DFT results

Within LDA, PbSrS2O6 (Pm, No. 6) (remark: doubtful: it includes the strain energy of another functional's geometry) is found to have a formation energy referenced to the P21/m phases of PbSO3 and SrSO3 of 0.549 meV per atom.